formula & symmetry & system & method & unit cell dimension a [Å] & c lattice constant [Å] & average bond length at the dopant site (3 nearest neighbors) [Å] & relative change in volume per atom [%] \\
\hline
rhombohedral ordered Sn$_{0.5}$Ge$_{0.5}$Se$_{0.5}$Te$_{0.5}$ & R3m & P$_{\mathrm{Te}}$ defect, 1 of 7 replaced & GGA-PBEsol & 4.141 & 20.49 & 2.527 & -3.225 \\